{"formula": "W5Si3(110) [I4/mcm]/CuI(110) [F-43m]", "xc": "r2SCAN+rVV10", "shortest nearest-neighbour distance across the interface [Å]": 2.33, "interface dipole (ID) [eV]": 0.325}
{"formula": "CoB(110) [Pnma]/NiSi(111) [Pnma]", "xc": "r2SCAN+rVV10", "shortest nearest-neighbour distance across the interface [Å]": 2.00}